Calculated properties

## free-standing (100) slab of monoclinic (P21/c) Hf0.5Zr0.5O2 with 6 cation layers, alternating Hf/Zr layers, coverage of 1 NH3 per 27 Å² surface cell on each side
r2SCAN+rVV10 results
remark: not checked against measurements
surface stress along the cell's 5.21 Å edge (positive if tensile): 0.84 N/m
surface stress perpendicular to the cell's 5.21 Å edge (positive if tensile): -1.14 N/m
magnitude of the shear surface stress along the cell's 5.21 Å edge: 0.00 N/m

## β-ZrF4(100), ligand transfer F* + AlH(CH3)2 → H* + AlF(CH3)2, which hands H to a top Zr atom (originally bonded to 6 F), 1.54 nm² cell
r2SCAN+rVV10 results
H-Zr distance at the transition state (a bond that the reaction forms): 1.89 Å
Al-F distance at the transition state (a bond that the reaction forms): 1.77 Å
Al-H distance at the transition state (a bond that the reaction breaks): 2.46 Å
F-Zr distance at the transition state (a bond that the reaction breaks): 2.15 Å
lower bound on the transition state's imaginary frequency: 149 cm-1

## aqueous Si–O scission in a Si(OH)F2-OSiH3 cluster used to model SiO2 (H2O as the attacking species, F⁻ as the assisting anion), 3 extra explicit H2O, [etchant] = 1 M, associative pathway
LC-ωPBE-D3(BJ)/SMD//B3LYP-D4 results
remark: this method missed its lab check
Gibbs energy of the reactant complex relative to the separated reactants (25 °C): 12.7 kJ/mol
Gibbs energy of the first transition state relative to the separated reactants (Si-O forms and H transfer, 25 °C): 44.3 kJ/mol
Gibbs energy of the intermediate relative to the separated reactants (adduct, 25 °C): 7.4 kJ/mol
Gibbs energy of the second transition state relative to the separated reactants (Si-O breaks and H transfer, 25 °C): 36.0 kJ/mol
Gibbs energy of the product complex relative to the separated reactants (25 °C): 8.4 kJ/mol

## freestanding (111)-oriented ZrO2 thin film 2 cation layers thick, cut from the ferroelectric orthorhombic Pca2_1 phase, bulk polarization along c, pristine surfaces
r2SCAN+rVV10 results
remark: not checked against measurements
mean cation Bader charge in cation layer 1 (counted from the polarization's positive face): 2.64 e
mean cation Bader charge in cation layer 2 (counted from the polarization's positive face): 2.64 e

## CdI2-type hafnium disulfide, point defect Sn_Hf, atoms exchanged with reservoirs of the pure elements
HSE06 results
remark: a hybrid suits this metal reservoir poorly; not checked against measurements
formation energy with Fermi level in mid gap: 4.49 eV
most stable charge with Fermi level in mid gap: 0.00 e
formation energy with Fermi level at valence band top (charge 0): 4.49 eV
formation energy with Fermi level at valence band top (charge -1): 6.06 eV

## wurtzite Ga0.75Sc0.25N with Gd on 8.33% of the cation sites, stress-free, one quasi-random Ga32Sc12Gd4N48 cell
LDA results
remark: not checked against measurements
static permittivity perpendicular to c (at fixed strain): 11.33
static permittivity along c (at fixed strain): 14.50

## CH2C(C)C(C)CHO* + O* → CH2C(C)C(C)CO* + OH* step on the (0001) surface of Ru
optB88-vdW//rev-vdW-DF2 results
remark: not checked against measurements
reaction energy (each species adsorbed separately): 0.89 eV

## wurtzite Al0.75Sc0.25N in which Zn replaces 12.5% of the cations and 4.17% of the N sites are left vacant for charge compensation, cell and ions relaxed to zero stress, one Al30Sc12Zn6N46 SQS cell, single ferroelectric domain
PBEsol results
remark: not checked against measurements
piezoelectric constant e33: 2.54 C/m²
piezoelectric constant e31: -0.58 C/m²
piezoelectric constant e15: -0.25 C/m²
piezoelectric constant e31,f of a clamped film: -2.18 C/m²

## Ti (titanium) in P63/mmc, hexagonal, Ag diffusing interstitially
optB86b-vdW on r2SCAN geometries results
remark: not checked against measurements; activation energies built on it missed their lab check
migration barrier (within the (001) plane): 0.68 eV
migration barrier as a true interstitial, never resting on a host atom's site: 0.24 eV

## Cu adatom on a pseudomorphic monolayer of Zn on Cu(111)
RPBE results
remark: the same calculation in r2SCAN+rVV10 missed its lab check on metal adatoms; the added element's arrangement is assumed
adsorption energy from the free atom (negative if bound): -1.970 eV

## an isolated pair of neutral Sc and Zn atoms, lowest electronic state found, relative to the separate atoms
scalar-relativistic PBE0 results
remark: not checked against measurements
interaction energy (0.5 Å apart): 1132.0 eV
interaction energy (0.6 Å apart): 595.4 eV
interaction energy (0.7 Å apart): 339.9 eV
interaction energy (0.8 Å apart): 208.3 eV
interaction energy (0.9 Å apart): 133.2 eV
interaction energy (1 Å apart): 86.63 eV

## Ti6 cluster on Al(111), adsorbed without reacting with the surface
RPBE results
remark: the same calculation in r2SCAN+rVV10 missed its lab check; a larger cell may hold a lower, longer shape; rests on an intact structure that is metastable against reacting with the surface
energy of the heaped or upright form less the flat-lying form: 0.39 eV

## β-Ga2O3(010) slab with a fluorinated surface holding 11.6 F per nm², reaction Ga* + 3 F* + 2 NMe3(g) → Ga vacancy + GaF3(NMe3)2(g) at a top Ga atom (originally bonded to 3 F and 2 O), periodic surface cell, 1.37 nm² in area
HSE06-D3(BJ)//r2SCAN+rVV10 results
remark: not checked against measurements; the surface is metastable, as it has a lower form
overall reaction energy per atom removed: 1.50 eV

## hydroxylated m-HfO2(-111) with terminal and bridging OH coverages of 2.3 and 2.3 nm⁻², surface Hf atom (bonded to 7 O; 1.5 Å below the adsorbate-free surface's top heavy atom) beside the adsorbed product of the step O-H* + SiMe3(NMe2) → O-SiMe3* + HNMe2, coverage 0.76 × 10¹⁴ cm⁻²
HSE06 ΔSCF on r2SCAN+rVV10 geometries results
remark: its lab check passed, but had no case like this; the product may have lower forms; less sure for a transition metal in a compound
core-level Hf 4f7/2 binding-energy shift (relative to the substrate's own line): 0.34 eV

## clean Si(100)-p(2×2) with buckled dimers, intact adsorbed AlHMe2, coverage 0.85 × 10¹⁴ cm⁻²
r2SCAN on r2SCAN+rVV10 geometries results
remark: at best metastable, as a reacted form is lower
shift of the vacuum level by the adsorbate (relative to the adsorbate-free surface): -0.68 eV

## TiSi2 (titanium disilicide) in Cmcm, orthorhombic, H diffusing interstitially, highest saddle point along the three-dimensional migration path, H with 2 Si in its first coordination shell
r2SCAN results
remark: rough, from a coarse k-mesh
relaxation volume: 5.9 Å³

## coherently strained Ru on Zn(0001)
r2SCAN+rVV10 results
remark: this method missed its lab check on wetting
energy per atom to add monolayer 1 from the unstrained bulk metal (negative if it wets): 1.14 eV
energy per atom to add monolayer 2 from the unstrained bulk metal: 0.10 eV
energy per atom to add monolayer 3 from the unstrained bulk metal: 0.00 eV
change in surface energy from the first monolayer, against the bulk metal: 3.13 J/m²
binding energy per atom of the first monolayer against free atoms (positive if bound): 5.53 eV
energy per atom to bury the first monolayer under the substrate's top layer: -0.75 eV

## adsorbed NH3 on the Si/Ti-terminated (0001) surface of Ti5Si3, slab area 1.44 × 10⁻¹⁴ cm² per cell
harmonic free energies on rev-vdW-DF2 results
remark: not checked against measurements; rough, and ignores reactions
equilibrium coverage (200 °C, under 10 Pa of NH3): 0.7 per nm²
equilibrium coverage (300 °C, under 10 Pa of NH3): 0.0 per nm²
equilibrium coverage (400 °C, under 10 Pa of NH3): 0.0 per nm²

## 2-atom tin cluster supported on hydroxylated α-Al2O3(0001) bearing 15.3 bridging OH per square nanometre, lowest total energy among the structures sampled, no cluster-surface reaction
rev-vdW-DF2 results
remark: the same calculation in r2SCAN+rVV10 missed its lab check
binding energy per atom against isolated adatoms (positive if bound): 0.83 eV
energy to detach one atom as an isolated adatom: 1.65 eV

## GaN (gallium nitride), point defect Na_Ga
DD-RSH-CAM results
zero phonon line (electron capture at charge -1): 2.00 eV
relaxation energy (electron capture at charge -1): 0.61 eV
mean phonon energy (electron capture at charge -1): 57 meV
lower bound on the Huang Rhys factor (electron capture at charge -1): 10.7
classical barrier to nonradiative capture (electron capture at charge -1): 0.78 eV
emission peak if radiative (electron capture at charge -1): 1.38 eV

## amorphous InGaZnO4 of low density (5.24 g/cm³), Ga atom (bonded to 4 O; 3.94 Å from the defect) at interstitial H (charge -1; as a hydroxyl; nearest metals Zn at 2.4 Å, Zn at 2.4 Å, Ga at 2.7 Å, In at 3.0 Å and Zn at 3.4 Å)
LAK on r2SCAN geometries results
remark: such values missed their lab check; a learned potential made the glass; metals trap two of the electrons, and in HSE06 such forms are almost never as stable as charge +1; includes a lasting rearrangement of the glass; the sign means little, as η is near 1
quadrupole coupling C_Q of ⁷¹Ga: -19.5 MHz

## amorphous In2O3, In atom (bonded to 5 O and 1 H; to 4 O without the defect; 2.04 Å from the defect) at interstitial H (charge -1; as H on metal; nearest metals In at 1.9 Å, In at 2.0 Å, In at 2.9 Å, In at 3.1 Å and In at 3.1 Å)
r2SCAN results
remark: not checked against measurements; a learned potential made the glass; usually not the lowest form at this charge; without the cell's charged background, about 0.2 eV higher per unit of positive charge; with the core hole its sign may differ
initial-state In 1s binding-energy shift (relative to its element's mean in the defect-free film): 0.22 eV
initial-state In 1s binding-energy shift (relative to the same atom without the defect): -0.14 eV

## TaN (tantalum nitride) in P-6m2, hexagonal, random distribution of H on the N sublattice, 5.9 defects per 100 lattice sites, i.e. 12% of the N sublattice, static lattice, directionally averaged
LDA + Kubo-Greenwood on PBEsol geometries results
remark: not checked against measurements; over 15% unsure, as the sampled cells differ; unreliable and perhaps mostly an artifact, as the method gives even the perfect crystal a sizable resistivity; the host has few or slow carriers, so it may be off severalfold
residual resistivity: 620 μΩ cm
residual resistivity per defect concentration: 110 μΩ cm per % of sites

## layered hexagonal (held flat) AlN with Be on 4.17% of the cation sites and Hf on 4.17% of the cation sites, stress-free, one quasi-random Al44Be2Hf2N48 cell
PBEsol results
remark: not checked against measurements
lattice constant a: 3.306 Å
lattice constant c: 4.181 Å

## S in place of one Si atom 1.9 Å below the Si-terminated TaSi2(10-12) surface
BEEF-vdW on rescaled rev-vdW-DF2 geometries results
remark: the same calculation in rev-vdW-DF2 missed its lab check on pure metals
substitution energy (S taken from gaseous H2S minus H2, Si returned to solid Si): 0.47 eV
segregation energy (from the like site 4.2 Å deep, negative if this site is favored): -0.44 eV

## gas-phase reaction PdCp2 + H2O → PdCp(OH) + CpH
CCSD(T)//PBE0-D3(BJ) results
remark: not checked against measurements; a ground state's spin is unsure
reaction enthalpy at 298 K: 138.0 kJ/mol

## gaseous CHF=CF, name: 1,2-difluorovinyl radical
ωB97M-V//ωB97X-D3(BJ) results
change in the anion's energy on relaxing from the neutral's geometry: -0.71 eV

## pristine NiAl (110) facet, surface Al atom (bonded to 6 Ni and 4 Al, and to C of the adsorbate; level with the adsorbate-free surface's top heavy atom) beside reacted CF (split into C (on Al and Ni) and F (on Al)), coverage 1.08 × 10¹⁴ cm⁻²
PBEsol ΔSCF on r2SCAN+rVV10 geometries results
remark: its lab check passed, but had no case like this; other products may be lower
core-level Al 2p3/2 binding-energy shift (relative to the substrate's own line): 0.18 eV

## gaseous MoOBr2
PBE0-D3(BJ) results
energy of the broken-symmetry singlet relative to the triplet: 27.1 kJ/mol

## thermally activated (plasma-free) ALD of Al3Sc on Al3Sc(111) exposing both Al and Sc, half-cycles in the order ScBr3, Al(C2H5)3, doses: 10 Pa for 2 s then 100 Pa for 10 s, with 5 s purges
a mean-field microkinetic model on optB88-vdW//rev-vdW-DF2 (worse than guessing on published processes) results
remark: this model missed its lab check; the cycles deposit an excess of the co-reactant's metal, with solid C favoured; the co-reactant alone keeps depositing its own metal
net Al growth per cycle (400 °C): 7.6 atoms/nm²
net Sc growth per cycle (400 °C): 0.00 atoms/nm²

## AlN (aluminum nitride), C_N-V_N, charge 0, atom: Al with 1 C at 1.86 Å and 2 N at 1.87 Å, 1.9 Å from the defect
r2SCAN ΔSCF results
remark: such values missed their lab check, which had only other elements
core-level Al 2p binding-energy shift (relative to the perfect crystal): -0.48 eV
initial-state part of the Al 2p shift (relative to the perfect crystal): -0.12 eV
final-state (screening) part of the Al 2p shift (relative to the perfect crystal): -0.36 eV

## the reaction MoOCl4* → MoCl4* + O* on Mo(110) precovered with 10.7 H per nm², 1.12 nm² cell
r2SCAN+rVV10//rev-vdW-DF2 results
remark: the same calculation in rev-vdW-DF2 missed its lab check on clean surfaces' barriers; an adsorbed state may be short-lived; it may split as it lands; the layer rearranges into a higher form than its reference, and a lower one may exist; no saddle, as the path falls straight to the products
energy of the proposed path's top above the adsorbed reactant: 0.07 eV